DFT results

non-crystalline SiO₂ with 4.1 surface OH groups per square nanometer, bis(tert-butylimido)bis(dimethylamido)molybdenum adsorbed on a full inhibitor layer of acetic acid (bound by AcOH + OH* → C2H3O2* + H2O; 3.4 per nm²), surface cell area 1.45 nm² / optB88-vdW//r2SCAN+rVV10 (remark: not checked against measurements; one patch of a glass that a learned potential made; the slab has a lower form) / non-dissociative adsorption energy (negative if bound) -1.18 eV